{"formula": "ordered In0.8Ga0.2P", "sg": "Imm2", "xc": "PBE+D3(BJ)", "reciprocal of the direction-averaged inverse hole effective mass [mₑ]": 0.152}
{"formula": "Sb3GaSe3STe2", "sg": "Cm", "xc": "r²SCAN+D3(BJ)", "reciprocal of the direction-averaged inverse hole effective mass [mₑ]": 0.586, "mixing enthalpy with respect to Cm Sb3GaSe4Te2 and Cm Sb3GaS4Te2 [meV per atom]": 1.963}
{"formula": "InScSi2O7", "sg": "C2", "xc": "DFT-PBE", "reciprocal of the direction-averaged inverse hole effective mass [mₑ]": 2.304}
{"formula": "In4TeSe2S", "sg": "Cm", "xc": "PBE+D3(BJ)", "reciprocal of the direction-averaged inverse hole effective mass [mₑ]": 0.199}
{"formula": "Zr3Si3N8", "sg": "Pm", "xc": "PW91", "remark": "doubtful", "reciprocal of the direction-averaged inverse hole effective mass [mₑ]": 1.515}
{"formula": "ScBr2Cl", "sg": "Pm", "xc": "DFT-PBE", "remark": "doubtful: it relaxed to a cell whose proportions differ from the given one's by over 8%", "reciprocal of the direction-averaged inverse hole effective mass [mₑ]": 0.721}
{"formula": "GeSeS", "sg": "Ima2", "xc": "DFT (LDA)", "remark": "doubtful", "reciprocal of the direction-averaged inverse hole effective mass [mₑ]": 1.702}
{"formula": "PbBr2", "sg": "Pnma", "case": "sheet, 2 layers", "xc": "r²SCAN+rVV10", "reciprocal of the direction-averaged inverse hole effective mass [mₑ]": 1.281}
{"formula": "Zn2Cd3S3TeSe", "sg": "P1", "xc": "DFT-PBE", "reciprocal of the direction-averaged inverse hole effective mass [mₑ]": 0.291}
{"formula": "ordered In0.5Ga0.5Se", "sg": "P-3m1", "xc": "revPBE+D3(BJ)", "reciprocal of the direction-averaged inverse hole effective mass [mₑ]": 0.169}
{"formula": "Sb2S2Te", "sg": "Cm", "xc": "PBE+D3(BJ)", "remark": "doubtful", "reciprocal of the direction-averaged inverse hole effective mass [mₑ]": 0.214}
{"formula": "MgSnO2", "sg": "Aem2", "xc": "rev-vdW-DF2", "remark": "doubtful", "reciprocal of the direction-averaged inverse hole effective mass [mₑ]": 1.493}
{"formula": "GaAlInAs3", "sg": "C2221", "xc": "DFT-PBEsol", "reciprocal of the direction-averaged inverse hole effective mass [mₑ]": 0.092, "GH [GPa]": 35.14, "VRH Young's modulus [GPa]": 89.39, "frequency of the highest optical mode at Γ in the computed cell [cm⁻¹]": 342.2, "mixing enthalpy with respect to I-4m2 InGa2As3 and I-4m2 InAl2As3 [meV per atom]": 2.166}
{"formula": "Sn2Pb4Se4TeS", "sg": "Amm2", "xc": "LAK", "remark": "doubtful: the gap is so narrow that the bands may be inverted", "reciprocal of the direction-averaged inverse hole effective mass [mₑ]": 0.116}
{"formula": "Cd4SSeTe2", "sg": "Pmm2", "xc": "DFT-PBE", "reciprocal of the direction-averaged inverse hole effective mass [mₑ]": 0.139, "GH [GPa]": 14.36, "VRH Young's modulus [GPa]": 38.60, "Poisson's ratio (Hill)": 0.344, "longitudinal sound speed in the polycrystalline material [km s⁻¹]": 3.376, "speed of sound (shear waves, polycrystal) [km s⁻¹]": 1.644}
{"formula": "MoWS2Te2", "sg": "Cm", "case": "2D sheet, 1 monolayer", "xc": "DFT (LDA)", "reciprocal of the direction-averaged inverse hole effective mass [mₑ]": 6.113}
{"formula": "PtSnSe4", "case": "2D sheet", "xc": "GLLB-SC", "reciprocal of the direction-averaged inverse hole effective mass [mₑ]": 0.464}
{"formula": "InOBr", "sg": "Pmmn", "xc": "r²SCAN+rVV10", "remark": "doubtful", "reciprocal of the direction-averaged inverse hole effective mass [mₑ]": 0.757}
{"formula": "Ge2SnSi3N8", "sg": "Pm", "xc": "GLLB-SC", "remark": "doubtful", "reciprocal of the direction-averaged inverse hole effective mass [mₑ]": 2.847}
{"formula": "SrCa2Ga3Ge3H3", "sg": "R3", "xc": "DFT (r2SCAN)", "reciprocal of the direction-averaged inverse hole effective mass [mₑ]": 0.276, "frequency of the highest optical mode at Γ in the computed cell [cm⁻¹]": 1237, "mixing enthalpy with respect to P3m1 CaGaGeH and P3m1 SrGaGeH [meV per atom]": 1.981}
{"formula": "Ta2LiNaO6", "sg": "R3", "xc": "DFT (LDA)", "reciprocal of the direction-averaged inverse hole effective mass [mₑ]": 2.401}
{"formula": "In2SeS", "sg": "P3m1", "case": "sheet, 4 layers", "xc": "PBE+D3", "reciprocal of the direction-averaged inverse hole effective mass [mₑ]": 2.091}
{"formula": "Pb2ZrHfBa4O12", "sg": "I4/mmm", "xc": "DFT-PBEsol", "remark": "doubtful", "reciprocal of the direction-averaged inverse hole effective mass [mₑ]": 0.689}
{"formula": "BN", "sg": "P-6m2", "case": "2D sheet, number of layers: 2", "xc": "DFT-PBE", "reciprocal of the direction-averaged inverse hole effective mass [mₑ]": 1.132}
{"formula": "Cd7ZnS4Se3Te", "sg": "Pm", "xc": "DFT-PBEsol", "reciprocal of the direction-averaged inverse hole effective mass [mₑ]": 0.216}
{"formula": "BiSbSeTe2", "sg": "R3m", "case": "2D sheet, 1 monolayer", "xc": "PBE+D3(BJ)", "reciprocal of the direction-averaged inverse hole effective mass [mₑ]": 0.490}
{"formula": "Ti3VO8", "sg": "Cm", "xc": "DFT (r2SCAN)", "remark": "doubtful: the gap is so narrow that the bands may be inverted", "reciprocal of the direction-averaged inverse hole effective mass [mₑ]": 2.951}
{"formula": "KSn4P3O12", "sg": "R3c", "xc": "DFT-PBE", "reciprocal of the direction-averaged inverse hole effective mass [mₑ]": 2.232}
{"formula": "PbGeSi4N8", "sg": "Pm", "xc": "PBE+D3(BJ)", "remark": "doubtful", "reciprocal of the direction-averaged inverse hole effective mass [mₑ]": 2.097}
{"formula": "SnTiHf2Y4O14", "sg": "C2/m", "xc": "DFT-PBE", "reciprocal of the direction-averaged inverse hole effective mass [mₑ]": 1.127, "mixing enthalpy with respect to R-3m Y4Ti3SnO14 and R-3m Y4Hf3SnO14 [meV per atom]": 1.453}
{"formula": "BiZnBa2Sb", "sg": "Ima2", "xc": "DFT-PBE", "remark": "doubtful: the gap is so narrow that the bands may be inverted", "reciprocal of the direction-averaged inverse hole effective mass [mₑ]": 0.210}
{"formula": "Ba2SiGeO6", "sg": "P21", "xc": "DFT (r2SCAN)", "reciprocal of the direction-averaged inverse hole effective mass [mₑ]": 5.435}